First-principles data

We ran DFT-HSE06 on TaTiSi in P4/mbm (1 + 1 superlattice) and found that its average volume per atom is 15.6 Å³ per atom.